DFT results

compound  case  theory  spin-up minus spin-down electron count in the atom's Voronoi cell [electrons]
Si  indium–oxygen defect pair (In_Si–O_i), charge 0, spin 1/2, about Cs symmetry, nucleus: Si with 4 Si at 2.35 to 2.37 Å, 3.73 Å from the atom with the most spin, mean of 2 alike  PBEsol on HSE06 geometries  0.030